Calculations on CTe₂ (Cmce, No. 64) with r2SCAN+D3(BJ) yield a d_max from C to its first coordination shell of 1.907 Å.
With HISS, we obtain for MnWCo₃ (Cc, No. 9) a total magnetic moment per atom of 1.5 μB/atom.
Calculations on Rb2NaP (P63/mmc) with r²SCAN (remark: without LO-TO splitting) yield a highest optical phonon frequency at Γ of 180 cm⁻¹.
Calculations on VNi (P4/mmm, No. 123) (+0.5% [001] uniaxial strain) with r²SCAN yield an a of 2.498 Å, a lattice constant c of 3.728 Å, a volumetric mass density of 7.825 g/cm3, a ⟨dNN⟩ of 2.498 Å, a shortest Ni nearest-neighbour distance of 2.498 Å and a d_max from Ni to its first coordination shell of 2.568 Å.
With LAK, we obtain for CrTeO₆ (P4/mmm, No. 123) an atomic volume of 13 Å³/atom.
With vdW-DF3-opt2, we obtain for Ag₇Cu (I4/mmm, No. 139) a formation enthalpy of 0.0 eV atom⁻¹.
With r²SCAN, we obtain for Cu₃AgGa₂Al₂Te₈ (C2, No. 5) ((001) biaxial strain, ε = +0.8%) an E(ε) − E(0) of 1.106 meV atom⁻¹ and a mean in-plane stress σ∥ (positive = tensile) of 0.812 GPa.
Calculations on MgAgGaTe₃ (Cm, No. 8) with PBEsol+D3 (remark: doubtful: it includes the strain energy of another functional's geometry) yield a formation enthalpy of -0.4 eV atom⁻¹.
With WC, we obtain for LiMgPtBi (F4̄3m, No. 216) a mean density of states in a window of roughly ±0.2 eV centred on EF of 0.221 states/eV per atom and a mean carrier speed at the Fermi energy of 6.369 10⁵ m/s.
Calculations on stannite Cu₂CdGeSe₄ (-1.2% [110] uniaxial strain) with GGA-PBEsol yield an atomic volume of 23 Å³/atom.
With PBE0, we obtain for In₂O₃ (Pbcn, No. 60) a calculated smallest direct gap of 3.179 eV. Experiment gives In2O3 (Ia-3) a band gap of 2.7 eV.
Calculations on MgNiO₂ (Pmmm, No. 47) with HSE (remark: doubtful) yield a directional harmonic mean hole mass ⟨1/mh*⟩⁻¹ of 1.076 mₑ.